First-principles data

Within PBE0, CuLaO2 (P63/mmc, hexagonal) (+1% biaxial strain in the (0001) plane, other dimensions held) is found to have a calculated band gap Eg of 4.63 eV.